Calculated properties

crystal & case & functional & remark & result \\
\hline
α-quartz SiO$_2$(0001) with 9.7 geminal silanols per nm² and an OH-for-F exchange density of 6.3 nm⁻² & one impact of a neutral 25 eV Ar atom, incidence along the surface normal, lateral distance 0.42 Å to an F at the top and 1.70 Å to a H 0.1 Å below the top, slab temperature 0 K & RPBE on r²SCAN geometries & not checked against measurements; one trajectory, not a mean & net impact-induced energy change after slab relaxation, counting departed species at rest and taking the unimpacted slab plus free projectile as zero 4.33 eV \\
amorphous In-Ga-Zn-O (In:Ga:Zn = 3:2:1) & O atom (bonded to 3 In and 1 Zn; 3.25 Å from the defect) at an O vacancy (charge 0; the missing O was bonded to 1 In, 1 Ga and 1 Zn; nearest metals Zn at 1.6 Å, Ga at 1.6 Å, In at 2.2 Å, Ga at 3.2 Å and Ga at 3.7 Å) & HSE06 on r²SCAN geometries & such values missed their lab check; a learned potential made the glass; the sign means little, as η is near 1 & ¹⁷O quadrupolar coupling constant C_Q -2.69 MHz \\